DFT results

isolated neutral H–B atom pair, lowest-lying state found, central collision (b = 0), energy in the centre-of-mass frame / scalar-relativistic PBE0 (remark: not checked against measurements) / classical turning point at 1 eV 0.791 angstrom / classical turning point at 3 eV 0.735 angstrom / classical turning point at 10 eV 0.615 angstrom / classical turning point at 30 eV 0.457 angstrom / classical turning point at 100 eV 0.2672 angstrom / classical turning point at 300 eV 0.1336 angstrom
isolated neutral N–Pb atom pair, lowest-lying state found, central collision (b = 0), energy in the centre-of-mass frame / scalar-relativistic PBE0 (remark: not checked against measurements) / classical turning point at 1000 eV 0.4871 angstrom / classical turning point at 3000 eV 0.325 angstrom